* TlNp2Br6 [C2/m]: HSE06 calculated Eg^dir 1.12 eV